Simulation summary

| formula | space group | functional | cell volume per atom [Å³/atom] |
|---|---|---|---|
| Mn3PbPd6 | C2/m | DFT (r2SCAN) | 15.7 |
| Ca8CoMn15P16 | P1 | DFT (r2SCAN) | 19.3 |
| CdSnAs2 | Pbam | r2SCAN+rVV10 | 27.9 |
| GeNi7 | Fm-3m | DFT (r2SCAN) | 10.8 |
| Mg15O48Ti16Zr | R3 | DFT (r2SCAN) | 10.3 |
| B2CNi2Sr | I4/mmm | DFT (r2SCAN) | 11.6 |
| B2Ni7Yb3 | R-3m | DFT (r2SCAN) | 12.8 |
| K17SrMg9OF35 | I4mm | r2SCAN+rVV10 | 14.4 |